## tetragonal titanium oxide (TiO2) [I41/amd], (110) face, anatase structure, 16.0 Å slab, relaxed in the 1×1 cell, cut between atomic planes 1.34 Å apart, with Ti and O outermost on both sides
r²SCAN results
remark: may depend on the slab's thickness; the clean faces are a reconstruction, which may need heat to form; may be a surface state
depth of the highest filled level below the vacuum level: 7.86 eV

## cubic strontium fluoride (SrF2) [Fm-3m], (110) face, 16.4 Å fluorite-type slab cut with steps, 4.09 × 11.58 Å surface cell
r²SCAN results
remark: may be a surface state
depth of the highest filled level below the vacuum level: 7.21 eV